{"compound": "Ge2SeO3", "space_group": "P2_1", "method": "PBEsol", "energy of mixing from GeO2 and GeSe2 in the P41212 structure [meV/atom]": 48.68}
{"compound": "Ge4Se5O3", "space_group": "P1", "method": "HSE06", "remark": "doubtful: the cell and its end members may not have kept one structure", "energy of mixing from GeO2 and GeSe2 in the P41212 structure [meV/atom]": 86.15}